Calculated properties

HfLiCsBr4Cl2 (space group C2, #5) by AM05 -> formation energy -1.7 eV atom⁻¹
ZnCd3Te3S (space group Cm) by r²SCAN+D3(BJ)-ATM (remark: doubtful: it includes the strain energy of another functional's geometry) -> formation energy -0.6 eV atom⁻¹